{"compound": "Li2ThF6", "space_group": "Fm-3m, No. 225", "method": "HSE06", "ΔHf [eV/atom]": -3.5}
{"compound": "SrPt3B2", "space_group": "P6/mmm", "method": "r2SCAN", "ΔHf [eV/atom]": -0.5}
{"compound": "BaRh2H7", "space_group": "Cmmm", "method": "r2SCAN", "ΔHf [eV/atom]": -0.4}
{"compound": "LaYCd2In2", "space_group": "P3m1, No. 156", "method": "PBEsol", "ΔHf [eV/atom]": -0.5}
{"compound": "LiPtAl", "space_group": "F-43m, No. 216", "method": "r2SCAN", "ΔHf [eV/atom]": -0.7}
{"compound": "SnRuSe", "space_group": "Pmn21, No. 31", "method": "r²SCAN+rVV10", "ΔHf [eV/atom]": -0.4}
{"compound": "Na3InAl2F12", "space_group": "C2, No. 5", "method": "r2SCAN", "ΔHf [eV/atom]": -3.3}
{"compound": "K3SbBr6", "space_group": "R-3", "method": "r²SCAN+rVV10", "ΔHf [eV/atom]": -1.4}
{"compound": "Zr4CON2", "space_group": "R-3m", "method": "r2SCAN", "ΔHf [eV/atom]": -1.9}
{"compound": "Y2Ir2Ge3As", "space_group": "Immm, No. 71", "method": "r2SCAN", "ΔHf [eV/atom]": -0.9}
{"compound": "LiPtSn", "space_group": "F-43m, No. 216", "method": "r2SCAN", "ΔHf [eV/atom]": -0.6}
{"compound": "Na2HgO2", "space_group": "I4/mmm, No. 139", "method": "HSE06", "ΔHf [eV/atom]": -1.1}
{"compound": "TiNb2B4", "space_group": "Immm", "method": "r2SCAN", "ΔHf [eV/atom]": -0.9}
{"compound": "MnBr2 (manganese dibromide)", "space_group": "P-3m1, No. 164", "measured": "formation enthalpy -91 kcal/mol (298 K)", "method": "r²SCAN+U", "ΔHf [eV/atom]": -1.3}
{"compound": "laitakarite (Bi4Se3)", "method": "r2SCAN", "ΔHf [eV/atom]": -0.3}
{"compound": "cubic yttrium hydride oxide", "space_group": "F-43m, No. 216", "method": "r2SCAN", "ΔHf [eV/atom]": -2.5}
{"compound": "half-Heusler NbCoSb", "method": "r2SCAN", "ΔHf [eV/atom]": -0.2}
{"compound": "NaBeH3", "space_group": "P212121", "method": "HSE06", "ΔHf [eV/atom]": -0.2}
{"compound": "Cs2AuN3", "space_group": "P4/mmm, No. 123", "method": "r²SCAN+rVV10", "ΔHf [eV/atom]": -0.2}
{"compound": "LiMgPtGe", "space_group": "F-43m", "method": "r2SCAN", "ΔHf [eV/atom]": -0.6}
{"compound": "Pd5GaI2", "space_group": "I4/mmm, No. 139", "method": "r²SCAN+rVV10", "ΔHf [eV/atom]": -0.3}
{"compound": "Cu2IBr", "space_group": "P-4m2", "method": "rev-vdW-DF2", "ΔHf [eV/atom]": -0.2}
{"compound": "BiTe2", "space_group": "P4/nmm, No. 129", "method": "r²SCAN+rVV10", "ΔHf [eV/atom]": -0.1}
{"compound": "Cu3Cl4", "space_group": "I-42m, No. 121", "method": "r2SCAN", "ΔHf [eV/atom]": -0.7}
{"compound": "Na2SrZnSb2", "space_group": "Pmc21, No. 26", "method": "r2SCAN", "ΔHf [eV/atom]": -0.7}
{"compound": "PbNiO3", "space_group": "R3c", "method": "r²SCAN+U", "ΔHf [eV/atom]": -1.1}
{"compound": "K2LiNbO4", "space_group": "Amm2, No. 38", "method": "r2SCAN", "ΔHf [eV/atom]": -2.3}
{"compound": "Zr2O2SeS", "space_group": "P4mm, No. 99", "method": "r2SCAN", "ΔHf [eV/atom]": -2.7}
{"compound": "TlI3 (thallium(I) triiodide)", "space_group": "Pnma, No. 62", "method": "r²SCAN+rVV10", "ΔHf [eV/atom]": -0.4}
{"compound": "SrPd2Zn2", "space_group": "I4/mmm", "method": "r2SCAN", "ΔHf [eV/atom]": -0.6}
{"compound": "La2AlCl", "space_group": "I41/amd", "method": "r²SCAN+rVV10", "ΔHf [eV/atom]": -1.1}
{"compound": "La3Ir4Ga4", "space_group": "I-43m, No. 217", "method": "r2SCAN", "ΔHf [eV/atom]": -0.8}